Calculated properties

compound; symmetry; case; method; result
In2GaSb3; Imm2, no. 44; -; DFT-r2SCAN; lowest zone-centre optic mode frequency (negative when imaginary) 43.12 cm^-1
Ba2BiNbO6; P4/mmm, no. 123; -; DFT-r2SCAN; N(E) within ~0.2 eV of E_F 0.107 states/eV per atom
TiNbMoSi6; P2, no. 3; (001) in-plane biaxial strain of +1.5%; DFT-r2SCAN; volume 14.3 Å3/atom
WTiO4; I-4m2, no. 119; (001) in-plane biaxial strain of +1.5%; DFT-r2SCAN; "N(E) within ~0.2 eV of E_F 0.354 states/eV per atom; elastic strain energy 10.15 meV/atom; average in-plane normal stress (+ tensile, − compressive) 9.782 GPa"